We ran HSE06 on r2SCAN geometries on a Ga atom (neighbours O at 1.79, 1.80, 1.93 and 1.96 Å; nearest metal Ga at 3.05 Å; 2.15 Å from the defect) at an O vacancy (charge +2; the missing O was bonded to 1 In and 2 Ga; nearest metals In at 1.9 Å, Ga at 2.0 Å, Ga at 2.1 Å, In at 3.3 Å and In at 3.4 Å) in amorphous In-Ga oxide (In:Ga = 1:2) (remark: such values missed their lab check; a learned potential made the glass; includes a lasting rearrangement of the glass; the sign means little, as η is near 1) and found that its ⁷¹Ga QCC (C_Q) is 29.1 MHz and its asymmetry ηQ of the quadrupole coupling tensor is 0.90. We ran ωB97M-V//r2SCAN+rVV10 on (3-aminopropyl)triethoxysilane adsorbed on bare α-MoO3(010) (coverage 0.77 per nm², intact) (remark: not checked against measurements) and found that its adsorption energy, negative when adsorption is favourable is -0.73 eV. We ran HSE06 (partly with r2SCAN force constants) + T-matrix and Boltzmann transport on Hf on Si's site in 4H-SiC (P63mc) (4H polytype, quasi-cubic (k) Si site, neutral, 1e20 defects/cm³, averaged over directions) (remark: the same calculation in r2SCAN missed its lab check; from a small supercell, whose images affect the defect strongly) and found that its lattice thermal conductivity κL at 300 K in the mass-only approximation for defect scattering is 149 W/m-K and its κ_lat at 300 K with the defect modeled as a pure force-constant perturbation is 255 W/m-K. We ran scalar-relativistic LDA on an isolated neutral Cd–Ir atom pair (lowest electronic state found, relative to the separated-atom limit) (remark: not checked against measurements; lacks spin-orbit coupling, which matters here) and found that its interaction energy at a separation of 1.1 Å is 177.2 eV, its interaction energy at a separation of 1.2 Å is 113.7 eV, its interaction energy at a separation of 1.3 Å is 72.94 eV, its interaction energy at a separation of 1.4 Å is 46.62 eV, its interaction energy at a separation of 1.5 Å is 29.57 eV and its interaction energy at a separation of 1.6 Å is 18.46 eV.